We ran r2SCAN on Y<sub>2</sub>NiIr<sub>4</sub>Si<sub>3</sub> (space group P-4m2) and found that its maximum ρλ over the transport axes is 112 ×10⁻¹⁶ Ω m².
When Mg<sub>4</sub>IrGa (space group I4/mcm) is calculated with r2SCAN, the maximum ρλ over the transport axes is 15.4 ×10⁻¹⁶ Ω m².
We ran r2SCAN on MgAg<sub>2</sub>Zn (space group Imm2) and found that its maximum ρλ over the transport axes is 16.6 ×10⁻¹⁶ Ω m².
When LaYAu<sub>2</sub>Si<sub>2</sub> (space group P-3m1) is calculated with r2SCAN, the maximum ρλ over the transport axes is 59.4 ×10⁻¹⁶ Ω m².
We ran r2SCAN on La<sub>2</sub>YRh<sub>2</sub> (space group P4/mbm) and found that its maximum ρλ over the transport axes is 23.0 ×10⁻¹⁶ Ω m².
We ran r2SCAN on Au2ZnGa (space group P4/mmm) and found that its maximum ρλ over the transport axes is 11.1 ×10⁻¹⁶ Ω m².
We ran r2SCAN+rVV10 on Ba<sub>4</sub>La<sub>3</sub>YTe<sub>8</sub> (space group R-3m) and found that its maximum ρλ over the transport axes is 28.8 ×10⁻¹⁶ Ω m².
When NbFeB2 (space group Pnma) is calculated with r2SCAN, the maximum ρλ over the transport axes is 33.8 ×10⁻¹⁶ Ω m².